DFT results

BaPb3O4 (No. 6) was studied in vdW-DF-C09 (remark: doubtful: it includes the strain energy of another functional's geometry), where its alloy formation enthalpy from the Pbcm parent compounds PbO and BaO equals -38.03 meV per atom.